DFT results

* ordered In0.5Ga0.5Se (space group P-6m2, #187): LAK (remark: doubtful: it includes the strain energy of another functional's geometry) enthalpy of formation -0.68 eV atom⁻¹
* NbZrN2 (space group P-3m1, #164): optB86b-vdW (remark: doubtful: it includes the strain energy of another functional's geometry) enthalpy of formation -1.60 eV atom⁻¹
* IrRh2NiAl4 (space group Pmm2): LDA (remark: doubtful: it includes the strain energy of another functional's geometry) enthalpy of formation -0.94 eV atom⁻¹
* VTaN2 (space group P-6, #174): PBEsol (remark: doubtful: it includes the strain energy of another functional's geometry) enthalpy of formation -1.34 eV atom⁻¹
* Mn3Pt3Ni2 (space group P4mm): PBE (remark: not the ground state; doubtful: it includes the strain energy of another functional's geometry) enthalpy of formation -0.13 eV atom⁻¹
* NiCoFe4 (space group Pm, #6): rSCAN (remark: doubtful: it includes the strain energy of another functional's geometry) enthalpy of formation -0.06 eV atom⁻¹
* Ti2Sc2O7 (space group Fd-3m, #227): MACE-MPA-0 (machine-learned potential) enthalpy of formation -3.34 eV atom⁻¹
* MoWTaP3 (space group Amm2, #38): r2SCAN enthalpy of formation -0.70 eV atom⁻¹